Simulation summary

Calculations on the open step along [11-2] on the (111) surface of CoSi2 (fluorite structure, unreconstructed, terrace ending in a whole Si-Co-Si layer, one layer high, from the vicinal (132) surface with terraces 7.5 Å wide, third lowest-energy edge termination in PBEsol at midway chemical potentials, whose least coordinated atom is Co with 4 neighbours, with 1 fewer Si atom per period than the crystal and its terraces would have, mean over the Si atoms with 7 neighbours within 2.76 Å) with PBEsol yield an outward relaxation perpendicular to the vicinal surface relative to the bulk-terminated position of -0.03 Å and a mean signed deviation of bond lengths from their bulk values of -0.9 %. With PBEsol, we obtain for a kink in the B step (close-packed, with a triangular microfacet) on the (111) surface of Rh (space group Fm-3m) (unreconstructed, from the vicinal (13 15 7) surface with kinks 9.3 Å apart and terraces 7.7 Å wide, for the Rh atom with 10 neighbours within 3.20 Å) an outward relaxation perpendicular to the vicinal surface relative to the bulk-terminated position of 0.02 Å, a mean signed deviation of bond lengths from their bulk values of -0.1 % and a centre of gravity of the occupied d states referenced to the Fermi energy of -2.73 eV. Calculations on the [1-11] step on the (110) surface of Mo1 Si2 (C11b structure, unreconstructed, one layer high, from the vicinal (2 1 -1) surface with terraces 5.9 Å wide, lowest-energy edge termination in PBEsol at midway chemical potentials, whose least coordinated atom is Si with 5 neighbours, stoichiometric, for the Mo atom with 9 neighbours within 3.13 Å) with PBEsol yield an outward relaxation perpendicular to the vicinal surface relative to the bulk-terminated position of -0.03 Å, a mean signed deviation of bond lengths from their bulk values of -0.5 % and a centre of gravity of the occupied d states referenced to the Fermi energy of -2.59 eV. With PBEsol, we obtain for the step along [001] on the (110) surface of RuAl (space group Pm-3m) (unreconstructed, one layer high, from the vicinal (320) surface with terraces 10.5 Å wide, lowest-energy edge termination in PBEsol at midway chemical potentials, whose least coordinated atom is Al with 8 neighbours, with 0.5 more Al atoms per period than the crystal and its terraces would have, mean over the Ru atoms with 10 neighbours within 3.09 Å) an outward relaxation perpendicular to the vicinal surface relative to the bulk-terminated position of -0.06 Å, a mean signed deviation of bond lengths from their bulk values of -1.1 % and a centre of gravity of the occupied d states referenced to the Fermi energy of -1.91 eV.